{"formula": "Al2NiSc6", "sg": "P-62m", "xc": "r2SCAN", "mean Bader charge (Sc) [e]": 1.25, "mean Bader charge (Ni) [e]": -2.95, "mean Bader charge (Al) [e]": -2.27}
{"formula": "VAgCs2Se4", "sg": "Fddd", "xc": "r²SCAN+rVV10", "mean Bader charge (Cs) [e]": 0.80, "mean Bader charge (Ag) [e]": 0.25, "mean Bader charge (V) [e]": 1.43, "mean Bader charge (Se) [e]": -0.82}
{"formula": "SnMnMg2O6", "sg": "R3", "xc": "r²SCAN+U", "mean Bader charge (Mg) [e]": 1.76, "mean Bader charge (Mn) [e]": 2.04, "mean Bader charge (Sn) [e]": 2.54, "mean Bader charge (O) [e]": -1.35}
{"formula": "CrTl3S3", "sg": "P21/m", "xc": "r²SCAN+rVV10", "mean Bader charge (Tl) [e]": 0.51, "mean Bader charge (Cr) [e]": 1.41, "mean Bader charge (S) [e]": -0.99}
{"formula": "SrLaO2I", "sg": "Cmcm", "xc": "r²SCAN+rVV10", "mean Bader charge (Sr) [e]": 1.57, "mean Bader charge (La) [e]": 2.01, "mean Bader charge (O) [e]": -1.39, "mean Bader charge (I) [e]": -0.80}
{"formula": "Au2Rb2Cs6O", "sg": "C2/m", "xc": "r2SCAN", "mean Bader charge (Cs) [e]": 0.64, "mean Bader charge (Rb) [e]": -0.22, "mean Bader charge (Au) [e]": -0.99, "mean Bader charge (O) [e]": -1.46}
{"formula": "C6H3Br3O2", "sg": "P212121", "xc": "r²SCAN+rVV10", "mean Bader charge (C) [e]": 0.20, "mean Bader charge (H) [e]": 0.44, "mean Bader charge (O) [e]": -1.18, "mean Bader charge (Br) [e]": -0.05}
{"formula": "C12H12CuN8", "sg": "P-1", "xc": "r²SCAN+rVV10", "mean Bader charge (Cu) [e]": 1.14, "mean Bader charge (C) [e]": 0.17, "mean Bader charge (N) [e]": -0.50, "mean Bader charge (H) [e]": 0.07}
{"formula": "Cs3AcSb2Te6", "sg": "C2/m", "xc": "r²SCAN+rVV10", "mean Bader charge (Cs) [e]": 0.75, "mean Bader charge (Ac) [e]": 1.90, "mean Bader charge (Sb) [e]": 0.74, "mean Bader charge (Te) [e]": -0.94}
{"formula": "TiRuRhZn", "sg": "P4mm", "xc": "r2SCAN", "mean Bader charge (Ti) [e]": 1.49, "mean Bader charge (Ru) [e]": -0.91, "mean Bader charge (Rh) [e]": -0.90, "mean Bader charge (Zn) [e]": 0.31}
{"formula": "Hg2TeS", "sg": "I-42d", "xc": "r²SCAN+rVV10", "mean Bader charge (Hg) [e]": 0.38, "mean Bader charge (Te) [e]": -0.17, "mean Bader charge (S) [e]": -0.59}
{"formula": "RhRuTa2", "sg": "C2/m", "xc": "r2SCAN", "mean Bader charge (Ta) [e]": 1.11, "mean Bader charge (Ru) [e]": -1.18, "mean Bader charge (Rh) [e]": -1.04}
{"formula": "Ir5TaSc4", "sg": "P4/mmm", "xc": "r2SCAN", "mean Bader charge (Sc) [e]": 1.63, "mean Bader charge (Ta) [e]": 1.59, "mean Bader charge (Ir) [e]": -1.62}
{"formula": "KNaEuNbO5", "sg": "P4/nmm", "xc": "r2SCAN", "mean Bader charge (K) [e]": 0.85, "mean Bader charge (Na) [e]": 0.87, "mean Bader charge (Eu) [e]": 2.10, "mean Bader charge (Nb) [e]": 2.70, "mean Bader charge (O) [e]": -1.31}
{"formula": "Co2PtSe4", "sg": "Fd-3m", "xc": "r2SCAN", "mean Bader charge (Co) [e]": 0.53, "mean Bader charge (Pt) [e]": -0.06, "mean Bader charge (Se) [e]": -0.25}
{"formula": "Cr2FeKO8", "sg": "C2/m", "xc": "r²SCAN+U", "mean Bader charge (K) [e]": 0.91, "mean Bader charge (Fe) [e]": 2.03, "mean Bader charge (Cr) [e]": 2.22, "mean Bader charge (O) [e]": -0.92}
{"formula": "CrTi6S12", "sg": "C2/m", "xc": "r2SCAN", "mean Bader charge (Cr) [e]": 1.33, "mean Bader charge (Ti) [e]": 1.80, "mean Bader charge (S) [e]": -1.01}
{"formula": "Al5La10Br4", "sg": "I4/mcm", "xc": "r²SCAN+rVV10", "mean Bader charge (La) [e]": 1.09, "mean Bader charge (Al) [e]": -1.53, "mean Bader charge (Br) [e]": -0.81}
{"formula": "InPt2Ti2", "sg": "P4/mbm", "xc": "r2SCAN", "mean Bader charge (Ti) [e]": 1.56, "mean Bader charge (Pt) [e]": -1.62, "mean Bader charge (In) [e]": 0.12}
{"formula": "La8AuSn2", "sg": "C2/m", "xc": "r2SCAN", "mean Bader charge (La) [e]": 0.75, "mean Bader charge (Au) [e]": -2.18, "mean Bader charge (Sn) [e]": -1.92}
{"formula": "Y4BiTe3", "sg": "Cmmm", "xc": "r²SCAN+rVV10", "mean Bader charge (Y) [e]": 1.65, "mean Bader charge (Bi) [e]": -1.80, "mean Bader charge (Te) [e]": -1.60}
{"formula": "Mo4Zr3", "sg": "I4/mmm", "xc": "r2SCAN", "mean Bader charge (Zr) [e]": 0.80, "mean Bader charge (Mo) [e]": -0.59}
{"formula": "δ-SrSiO3", "xc": "r2SCAN", "mean Bader charge (Sr) [e]": 1.67, "mean Bader charge (Si) [e]": 3.30, "mean Bader charge (O) [e]": -1.66}
{"formula": "CaYCuS3", "sg": "Pnma", "xc": "r2SCAN", "mean Bader charge (Ca) [e]": 1.53, "mean Bader charge (Y) [e]": 2.03, "mean Bader charge (Cu) [e]": 0.40, "mean Bader charge (S) [e]": -1.32}
{"formula": "Ba4SbS2", "sg": "Cmcm", "xc": "r²SCAN+rVV10", "mean Bader charge (Ba) [e]": 1.27, "mean Bader charge (Sb) [e]": -1.90, "mean Bader charge (S) [e]": -1.50}
{"formula": "AgNa2SbI6", "sg": "R3", "xc": "r²SCAN+rVV10", "mean Bader charge (Na) [e]": 0.86, "mean Bader charge (Ag) [e]": 0.42, "mean Bader charge (Sb) [e]": 1.04, "mean Bader charge (I) [e]": -0.53}
{"formula": "Y3Mg3Pd2Cu", "sg": "P-62m", "xc": "r2SCAN", "mean Bader charge (Y) [e]": 1.55, "mean Bader charge (Mg) [e]": 1.27, "mean Bader charge (Pd) [e]": -2.72, "mean Bader charge (Cu) [e]": -3.03}
{"formula": "In2Ag2Cu", "sg": "C2/c", "xc": "r2SCAN", "mean Bader charge (Cu) [e]": -0.10, "mean Bader charge (Ag) [e]": -0.20, "mean Bader charge (In) [e]": 0.24}
{"formula": "Sn3Zn2Ca2", "sg": "Cmcm", "xc": "r2SCAN", "mean Bader charge (Ca) [e]": 1.37, "mean Bader charge (Zn) [e]": -0.09, "mean Bader charge (Sn) [e]": -0.85}
{"formula": "RuThSi3", "sg": "I4mm", "xc": "r2SCAN", "mean Bader charge (Th) [e]": 1.83, "mean Bader charge (Ru) [e]": -1.49, "mean Bader charge (Si) [e]": -0.11}
{"formula": "Mn2Ge", "sg": "P63/mmc", "xc": "r2SCAN", "mean Bader charge (Mn) [e]": 0.43, "mean Bader charge (Ge) [e]": -0.85}
{"formula": "K6Br5", "sg": "C2/m", "xc": "r²SCAN+rVV10", "mean Bader charge (K) [e]": 0.81, "mean Bader charge (Br) [e]": -0.86}